According to r2SCAN, a (100)-oriented surface of GaNa5Ge2 (P2_1/m, #11) (11.1 Å slab) has a mean distance to the closest neighbouring atom of 2.734 Å, a z_max − z_min of the slab's atomic positions of 9.908 Å and a separation of the closest pair of atoms of 2.299 Å.
According to HSE06, a (100)-oriented surface of CrCa2N3 (P-1, #2) (14.1 Å slab) has a mean distance to the closest neighbouring atom of 1.945 Å, a z_max − z_min of the slab's atomic positions of 12.88 Å and a separation of the closest pair of atoms of 1.642 Å.
At the r2SCAN level, a (110)-oriented surface of GaCoRuV (F-43m, #216) (8.2 Å slab) (remark: doubtful) shows a mean distance to the closest neighbouring atom of 2.433 Å, a z_max − z_min of the slab's atomic positions of 6.671 Å and a separation of the closest pair of atoms of 2.340 Å.
At the PBEsol level, the (100) surface of Ca2CuFeO3S (P4/nmm) (7.5 Å film) shows a mean distance to the closest neighbouring atom of 2.074 Å, a z_max − z_min of the slab's atomic positions of 6.351 Å and a separation of the closest pair of atoms of 1.840 Å.